DFT results

r2SCAN run on Li2NpPuN4 (I-4m2) finished: total magnetic moment per atom = 0.6 μB per atom
r2SCAN run on GdCrOSe₂ (C2/m, No. 12) finished: total magnetic moment per atom = 0.0 μB per atom
r2SCAN run on Sc₆PdIn₃ (P2₁/m, No. 11) finished: total magnetic moment per atom = 0.0 μB per atom
r2SCAN run on CuRu₂(P₂O₇)₂ (P1̄, No. 2) finished: total magnetic moment per atom = 0.1 μB per atom